Calculated properties

| Compound | Space group | System | Method | Result |
|---|---|---|---|---|
| barium uranium manganese oxide (Ba2UMnO6) | Fm-3m, cubic | - | r2SCAN | largest spin moment on one atom 4.385 μB |
| intermetallic TaCu5 | P4/mmm, tetragonal | (101) surface plane, film 7.8 angstroms in thickness | HSE06 | work function 4.39 eV |